Calculated properties

- (101)-oriented YB2C2 surface in I4/mcm, 8.5 Å thick: r²SCAN surface energy 1.7 J/m2
- beta-Nb2C in P-31m, (11-20) surface, 10.8 Å film: GAM (remark: doubtful: it includes the strain energy of another functional's geometry) surface energy 3.3 J/m2
- La2Sc2Ge2N in I4/mmm, (100) surface, 4.4 Å film: HSE06 (remark: doubtful: it includes the strain energy of another functional's geometry) surface energy 1.3 J/m2
- Sc-Ru-Al compound Sc3Ru2Al in P4/mmm, (101) surface plane, 6.1 Å thick: GGA-PBEsol surface energy 2.0 J/m2
- SrRhZn in P4/nmm, (100) surface, 4.5 Å film: r²SCAN surface energy 0.9 J/m2
- titanium gallium oxide (Ti3GaO) in Cmcm, (110) surface plane, 11.8 Å thick: r²SCAN surface energy 2.1 J/m2
- (11-20)-oriented Zr4CN3 surface in P-3m1, 8.0 Å thick: HSE12 (remark: doubtful: it includes the strain energy of another functional's geometry) surface energy 2.8 J/m2
- Ti-W compound TiW2 in I4/mmm, (001) surface plane, 19.0 Å thick: GGA-PBEsol surface energy 4.6 J/m2
- gold (Au) in R-3m, (0001) surface plane, 21.4 Å thick: r²SCAN+SOC surface energy 0.9 J/m2; vs experiment: Au (Fm-3m): mean surface energy = 1.4 J/m² (solid-vapor)
- (11-20)-oriented Nb3WCN3 surface in P3m1, 5.9 Å thick: r²SCAN surface energy 3.2 J/m2
- titanium ruthenium germanide (Ti4Ru5Ge) in P4/mmm, (101) surface plane, 6.0 Å thick: HSE06 (remark: doubtful: it includes the strain energy of another functional's geometry) surface energy 3.0 J/m2
- (110)-oriented CaBiS2Br surface in C2/m, 7.7 Å thick: HSE06 surface energy 0.3 J/m2
- strontium ruthenium hydride (Sr2RuH6) in Fm-3m, (110) surface plane, 10.6 Å thick: r²SCAN+SOC surface energy 0.8 J/m2
- CaZn2GaAl in Imm2, (100) surface, 8.1 Å film: vdW-DF-cx (remark: doubtful: it includes the strain energy of another functional's geometry) surface energy 1.4 J/m2
- (11-20)-oriented VNbCSn surface in P-6m2, 4.7 Å thick: GGA-PBEsol surface energy 2.2 J/m2
- vanadyl molybdate (VMoO5) in Cm, (010) surface plane, 3.7 Å thick: GGA-PBEsol surface energy 0.2 J/m2
- cadmium mercury sulfide (CdHg2S3) in Imm2, (100) surface plane, 6.2 Å thick: r²SCAN+SOC (remark: doubtful: it includes the strain energy of another functional's geometry) surface energy 0.3 J/m2
- (10-10)-oriented Zr6GeBi2 surface in P-62m, 19.8 Å thick: LDA (remark: doubtful: it includes the strain energy of another functional's geometry) surface energy 1.5 J/m2
- iridium platinum silicide (IrPtSi) in F-43m, (110) surface plane, 8.0 Å thick: r²SCAN surface energy 2.2 J/m2
- barium gold vanadium selenide (BaAu2VSe4) in I222, (010) surface plane, 7.8 Å thick: BEEF-vdW (remark: doubtful: it includes the strain energy of another functional's geometry) surface energy 0.1 J/m2
- Ti-Sn compound Ti3Sn in Cmcm, (010) surface plane, 5.2 Å thick: HSE06 (remark: doubtful: it includes the strain energy of another functional's geometry) surface energy 1.8 J/m2
- Ca-Zn-Ga compound CaZnGa3 in I-4m2, (100) surface plane, 8.3 Å thick: TM (remark: doubtful: it includes the strain energy of another functional's geometry) surface energy 1.1 J/m2
- sodium gold carbide (NaAuC2) in P4/mmm, (110) surface plane, 7.9 Å thick: GGA-PBEsol surface energy 0.2 J/m2
- iridium nickel silicide (IrNiSi) in P4/nmm, (100) surface plane, 12.2 Å thick: TM surface energy 2.6 J/m2